r2SCAN gives N2TiZr2 (010) (C2/m) (film 6.9 angstroms in thickness) a vacuum work function of 3.39 eV.

HSE12 gives FeIr2Ti3 (110) (P4/mmm) (film 10.3 angstroms in thickness) a vacuum work function of 4.65 eV.

PBEsol predicts that Ir2RhSc4 (0001) (R-3m) (film 14.6 angstroms in thickness) has a vacuum work function of 2.88 eV.

PBEsol gives CLa6Sb2 (111) (Fm-3m) (film 11.5 angstroms in thickness) a vacuum work function of 2.91 eV.

LDA gives the (101) surface of Ba2Zn (I4/mcm) (8.2 Å film) a vacuum work function of 1.06 eV.

LDA predicts that the (100) surface of SrAg2SbAs (P4/nmm) (11.5 Å film) has a vacuum work function of 4.41 eV.

r2SCAN gives the (010) surface of Sr2AgAl (P21/m) (11.6 Å film) a vacuum work function of 2.73 eV.

HSE06 gives Au3Sr (11-20) (R-3m) (film 11.7 angstroms in thickness) a vacuum work function of 3.94 eV.

v2-sregTM gives the (110) surface of Nb2Al3 (C2/m) (9.7 Å film) a vacuum work function of 3.72 eV.

r2SCAN predicts that a thin film exposing the (10-10) face of Al3IrNb2 (with a thickness of about 9 Å, orientation given in the ordered crystal's own axes) has a vacuum work function of 3.94 eV.

PBEsol predicts that Hf2NNiZn (100) (P4/nmm) (film 6.8 angstroms in thickness) has a vacuum work function of 3.84 eV.

PBEsol predicts that O4RuTi (001) (P21/c) (film 4.9 angstroms in thickness) has a vacuum work function of 5.65 eV.